{"formula": "Ca2LaInN", "sg": "P4/mmm", "xc": "r²SCAN", "density of states within about 0.2 eV of the Fermi level [states/eV per atom]": 0.867, "Drude plasma energy (mean over directions) [eV]": 3.042, "Drude plasma energy (in the basal plane) [eV]": 2.997, "Drude plasma energy (along c) [eV]": 3.131, "resistivity times mean free path, ρλ (mean over directions) [10⁻¹⁶ Ω m²]": 18.93, "resistivity times mean free path, ρλ (in the basal plane) [10⁻¹⁶ Ω m²]": 21.66}
{"formula": "Sc6Al2O", "sg": "Fm-3m", "xc": "HSE03", "calculated band gap [eV]": 0.0}